the reaction AlCpCl2* → AlCpCl* + Cl* on Al/Ir-terminated IrAl(110) was studied in rev-vdW-DF2 (remark: this method missed its lab check; the saddle has no imaginary mode on a rigid slab), where its activation energy from the adsorbed reactant equals 0.34 eV and its apparent activation energy relative to the gas-phase reactant equals -2.79 eV.

Within RPBE//rev-vdW-DF2, the reaction Mo(NH)F6* → MoF6* + NH* on Mo/N-terminated β-Mo2N(001) is found to have an activation energy from the adsorbed reactant of 0.97 eV.

AlH3I* → AlH3* + I* on the Al-terminated θ-CuAl2(001) surface was studied in optB88-vdW//rev-vdW-DF2 (remark: the same calculation in rev-vdW-DF2 missed its lab check), where its activation energy from the adsorbed reactant equals 0.19 eV.

Within optB88-vdW//rev-vdW-DF2, the reaction CH3O* → HCHO* + H* on Al/Co-terminated CoAl(110) (remark: the same calculation in rev-vdW-DF2 missed its lab check) is found to have an activation energy from the adsorbed reactant of 0.89 eV.

the reaction SiClI2* → SiClI* + I* on Si-terminated NbSi2(10-12) was studied in r2SCAN+rVV10//rev-vdW-DF2 (remark: the same calculation in rev-vdW-DF2 missed its lab check), where its activation energy from the adsorbed reactant equals 0.07 eV.

Within r2SCAN+rVV10//rev-vdW-DF2, the reaction Ni(dmap)2* → Ni(CH3N(CH3)CHCH(CH3)O)(dmap)* + H* on Ni/Si-terminated NiSi(111) (dmap: 1-dimethylamino-2-propoxide) (remark: the same calculation in rev-vdW-DF2 missed its lab check; the surface itself rearranges; DFT didn't follow the whole path) is found to have an activation energy from the adsorbed reactant of 2.32 eV and an apparent activation energy relative to the gas-phase reactant of -0.69 eV.

the reaction Al(CH3)3Cl* → Al(CH3)3* + Cl* on Cu(111) was studied in optB88-vdW//rev-vdW-DF2 (remark: the same calculation in rev-vdW-DF2 missed its lab check; only an estimate, as no saddle converged), where its activation energy from the adsorbed reactant equals 0.17 eV.

the reaction Pt(CH3C(O)CHC(CH2)O)* → Pt* + CH3C(O)CHC(CH2)O* on Si-terminated PtSi(011) (axes b < a < c) was studied in r2SCAN+rVV10//rev-vdW-DF2 (remark: the same calculation in rev-vdW-DF2 missed its lab check), where its activation energy from the adsorbed reactant equals 0.32 eV.

Within RPBE//rev-vdW-DF2, BHCl* → BH* + Cl* on Rh(111) is found to have an activation energy from the adsorbed reactant of 0.16 eV.

H atom transfer from adsorbed AlH(CH3)2I to the Al-terminated Al3Ti(110) surface, leaving Al(CH3)2I* was studied in optB88-vdW//rev-vdW-DF2 (remark: the same calculation in rev-vdW-DF2 missed its lab check; a bond is so stretched that an adsorbate may be little more than its pieces), where its activation energy from the adsorbed reactant equals 0.20 eV.

Within r2SCAN+rVV10//rev-vdW-DF2, CH3_ad → CH2_ad + H_ad on Mo(110) with a pre-existing CH3 adlayer of density 5.3 nm⁻² (1.12 nm² cell) (remark: the same calculation in rev-vdW-DF2 missed its lab check on clean surfaces' barriers) is found to have an activation energy from the adsorbed reactant of 0.54 eV and a ΔEa,app (covered − clean), with gas-phase reference states of 0.69 eV.

the reaction NH2NH* → NHNH* + H* on N/Ti-terminated TiN(100) was studied in RPBE//rev-vdW-DF2, where its activation energy from the adsorbed reactant equals 1.18 eV.

the reaction cod* → cyclo[CCH2CH2CHCHCH2CH2CH]* + H* on Ru(0001) (cod: 1,5-cyclooctadiene) was studied in r2SCAN+rVV10//rev-vdW-DF2 (remark: the same calculation in rev-vdW-DF2 missed its lab check), where its activation energy from the adsorbed reactant equals 0.15 eV and its apparent activation energy relative to the gas-phase reactant equals -2.70 eV.

the dissociation of adsorbed MoOCl4 into adsorbed MoOCl3 and Cl on Mo/Si-terminated tetragonal MoSi2(110) was studied in rev-vdW-DF2 (remark: this method missed its lab check; it probably has a faster way to split), where its activation energy from the adsorbed reactant equals 0.13 eV and its apparent activation energy relative to the gas-phase reactant equals -4.82 eV.

Within RPBE//rev-vdW-DF2, the reaction iPr-dad* → CH3CH(CH3)NCHCH* + CH3CH(CH3)N* on Si-terminated NiSi2(111) (iPr-dad: 1,4-diisopropyl-1,4-diazabutadiene) is found to have an activation energy from the adsorbed reactant of 1.61 eV and an apparent activation energy relative to the gas-phase reactant of 0.72 eV.

the TaN(10-11) surface reaction Ta(NH)Cl* → Ta(NH)* + Cl* (ε phase, N-terminated slab) was studied in RPBE//rev-vdW-DF2, where its activation energy from the adsorbed reactant equals 0.86 eV.

I loss from SiICH3* to give SiCH3* and I* on the Si-terminated (210) facet of TiSi (axis convention b < c < a) was studied in RPBE//rev-vdW-DF2 (remark: the top lies below the separated reactants or products), where its activation energy from the adsorbed reactant equals 0.17 eV.

CH3CH(CH3)O* → CH3C(CH3)O* + H* on Ni(111) was studied in r2SCAN+rVV10//rev-vdW-DF2 (remark: the same calculation in rev-vdW-DF2 missed its lab check), where its activation energy from the adsorbed reactant equals 0.96 eV.

cyclo[CH(SiI2)CHCHCHCH]* -> (Cp)* + SiI2* on Co/Si-terminated CoSi(100) was studied in rev-vdW-DF2 (remark: this method missed its lab check; a bond is so stretched that an adsorbate may be little more than its pieces; the barrier may be far too high, as the path may not begin at the reactant's lowest pose), where its activation energy from the adsorbed reactant equals 1.01 eV.

Within r2SCAN+rVV10//rev-vdW-DF2, the dissociation step *IrH(PF3)3 → *IrH(PF3)2 + *PF3 on the (111) facet of Ir (remark: the same calculation in rev-vdW-DF2 missed its lab check; the saddle is mainly another motion than the bond's breaking) is found to have an activation energy from the adsorbed reactant of 0.03 eV.

CH3CHCH2(ads) → CH3CHCH(ads) + H(ads) on Si-terminated IrSi(011) (axes b < a < c) was studied in optB88-vdW//rev-vdW-DF2 (remark: the same calculation in rev-vdW-DF2 missed its lab check), where its activation energy from the adsorbed reactant equals 0.80 eV and its apparent activation energy relative to the gas-phase reactant equals -0.30 eV.

the reaction SiCl2N(CH3)2* → SiClN(CH3)2* + Cl* on Ni-terminated δ-Ni2Si(100) (axes b < a < c) was studied in r2SCAN+rVV10//rev-vdW-DF2 (remark: the same calculation in rev-vdW-DF2 missed its lab check), where its activation energy from the adsorbed reactant equals 0.12 eV.

the surface step CH3C(C)CCH3(ads) → CH3C(C)CCH2(ads) + H(ads) on CsCl-structured RuSi(110) with mixed Ru/Si termination was studied in rev-vdW-DF2 (remark: this method missed its lab check), where its activation energy from the adsorbed reactant equals 0.67 eV.

Al(CH3CH(CH2)CH3)3Cl* decomposition to Al(CH3CH(CH2)CH3)3* + Cl* on the Al termination of Al3Ta(110) was studied in RPBE//rev-vdW-DF2, where its activation energy from the adsorbed reactant equals 0.37 eV.